Task: estimate the r2SCAN+rVV10 result for cobalt cluster (3 atoms) on SiO₂ (α-cristobalite, (101) surface, 4.9 Si-CH₃ per nm²) (most stable configuration found, no reaction with the surface) (remark: this method missed its lab check; rests on an intact structure that is metastable against reacting with the surface).
Answer: −E_form per atom of the adsorbed cluster, relative to isolated adatoms (positive = stable) 1.25 eV, energy required to detach a single atom from the cluster onto the bare surface as an isolated adatom 1.87 eV and binding energy per atom relative to free atoms (positive = bound) 1.79 eV

Task: estimate the optB88-vdW//rev-vdW-DF2 result for the reaction SiH2SiH2* → 2 SiH2* on Ni-terminated δ-Ni2Si(100) (axes b < a < c) (remark: not checked against measurements).
Answer: energy of reaction with all species adsorbed separately 0.18 eV

Task: estimate the r2SCAN on HSE06 geometries result for Cr on the Ga site in α-gallium mononitride (charge +1, spin 1, about C3v symmetry, nucleus: Ga with 4 N at 1.93 to 1.99 Å, 3.2 Å from the atom with the most spin, mean of 6 alike).
Answer: nuclear quadrupole coupling constant (NQCC) of gallium-69 14.5 MHz and spin-up minus spin-down electron count in the atom's Voronoi cell 0.008 electrons

Task: estimate the a collision-limit estimate on ωB97M(2)//PBE0-D3(BJ) result for the gas-phase reaction Ir(MeCp)(chd) → Ir(MeCp) + chd (chd: 1,3-cyclohexadiene) (remark: not checked against measurements).
Answer: maximum possible log10 k∞ at 200 °C, k∞ in s⁻¹ -34.0, maximum possible log10 k∞ at 300 °C, k∞ in s⁻¹ -24.4 and maximum possible log10 k∞ at 400 °C, k∞ in s⁻¹ -17.6

Q: What does LDA on r2SCAN+rVV10 geometries give for paired B_Al and O_N substituents at the 180° DW on (101̄0) in wz-AlN (inversion domain boundary of zigzag IDB* type, charge state +1, defect occupying (0.333, 0.667, 0) and (0.333, 0.667, -0.5) in paraelectric-cell coordinates, wall area per defect 93 Å², wall advancing as a flat plane) (remark: not checked against measurements)?
A: The pristine-wall migration barrier for the same area of wall is 2.976 eV.

Q: What does r2SCAN give for an O vacancy plus 2 H near the a-SiO₂/a-InGaZnO₄ heterointerface, model 2 (0.5 Å deep in a-InGaZnO₄, measured from interface 1) (remark: one site in one model; includes a wider rearrangement of the stack; a lower structure may be missing; the passivant doesn't stay bonded at the defect; a nearby site is lower; a lower state of another sort isn't counted; an unsure charge correction; not checked against measurements)?
A: The −ΔE for the capture of 2 free H atoms, EF at the VBM of a-InGaZnO₄ is 8.61 eV and the Eb relative to 2 free H atoms (positive if bound), EF at midgap of a-InGaZnO₄ is 7.10 eV.

Task: estimate the HSE06 result for O interstitial in amorphous In-Zn-O (In:Zn = 1:3) (at a site where it rests at charge 0 as a peroxide ion, with O bonded to Zn at 1.94 Å, Zn at 2.09 Å, In at 2.42 Å, and O bonded to Zn at 2.01 Å, In at 2.16 Å, Zn at 2.50 Å) (remark: a learned potential made the glass; not checked against measurements, and a related check on crystals missed; a single hole may be bound too weakly; one site in one model).
Answer: effective U parameter (correlation energy) -0.49 eV

Task: estimate the HSE06 on r2SCAN geometries result for the (111) ISF in gallium(III) antimonide in F4̄3m, #216 (2% biaxial compressive strain in the plane, periodic repeat of 50 Å) (remark: not checked against measurements).
Answer: calculated bandgap of the fault-free crystal 0.901 eV

Q: What does r2SCAN give for interstitial Pt in moly disilicide in I4/mmm, #139?
A: The net Bader charge of platinum is -2.98 e, the μ(Pt) is 0.0 μ_B, the Ω_rel is 28.2 Å³, the minimum Pt-Si distance is 2.19 Å and the minimum Pt-Mo distance is 2.67 Å.

Task: estimate the rev-vdW-DF2 result for a single Ti atom adsorbed on free-standing puckered GeS monolayer.
Answer: stable defect charge q (EF = midgap) 0.00 e

Q: What does ωB97X-D3(BJ) give for gaseous Ir(MeCp)(chd)⁺ (doublet, cation of: (1,3-cyclohexadiene)(methylcyclopentadienyl)iridium)?
A: The zero-point vibrational energy (ZPVE) is 6.544 eV.

Task: estimate the r2SCAN+rVV10//rev-vdW-DF2 result for O-covered RhAl(110) surface with Al/Rh termination (atomic O adlayer) (periodic surface cell of 1.01 square nanometres) (remark: not checked against measurements; the surface itself rearranges; at best metastable in rev-vdW-DF2; may be far too high, as forms that rebuild the surface were set aside).
Answer: average formation energy per adsorbate at a coverage of 15.8 nm⁻², relative to gas-phase O₂ -2.66 eV